Calculations on an unsupported (110) film with a thickness of 3.04 nm, made of nickel monoaluminide in Pm3̄m (15 layers of atoms, upper face decorated with ordered fluorine adatoms (8.6 nm⁻²), J ∥ [001], T = 300 K) with r²SCAN (remark: not checked against measurements) yield a Sharvin conductance per unit width with EF shifted by -0.2 eV of 32.3 G₀/nm, a Sharvin conductance per unit width with EF shifted by -0.1 eV of 33.5 G₀/nm, a Sharvin conductance per unit width with EF shifted by +0.1 eV of 33.7 G₀/nm and a Sharvin conductance per unit width with EF shifted by +0.2 eV of 33.1 G₀/nm.